- PtAg [R3̄m], +0.5% biaxial strain parallel to (0001): PET-OMat-S (machine-learned potential) mean atomic volume 16.5 Å³/atom